DFT results

Compound; Symmetry; Case; Functional; δIS (Sn, rel. to CaSnO3 or SnO2) [mm/s]; Quadrupole splitting (QS) at the Sn site [mm/s]; Electric field gradient Vzz at Sn [×10²¹ V/m²]; tin electric field gradient (EFG) asymmetry parameter
Zr5Ga2Sn; I4/mcm, #140; 119Sn Mössbauer spectrum; r²SCAN; 1.60; -0.26; 3.12; 0.00
SrIn2Sn2; P-3m1, #164; 119Sn Mössbauer spectrum; r²SCAN; 2.05; 0.23; -2.79; 0.00
Mg3IrSn3; P63/mmc, #194; 119Sn Mössbauer spectrum; r²SCAN; 2.28; 0.92; -10.2; 0.78
Ag2SnSe2; R-3m, #166; 119Sn Mössbauer spectrum; r²SCAN; 3.71; -0.21; 2.55; 0.00